Simulation summary

With hybrid DFT (HSE06), we obtain for the neutral Te vacancy (site 1 of 4) in HgZn5Te6 in R3, No. 146 (24-atom cell, from the pure elements) (remark: doubtful: it includes the strain energy of another functional's geometry) a ΔEf of 1.93 eV.